{"compound": "TiSn2Pt2Se10", "space_group": "C2/m", "method": "DFT (LDA)", "remark": "doubtful: it includes the strain energy of another functional's geometry", "formation energy [eV/atom]": -0.50}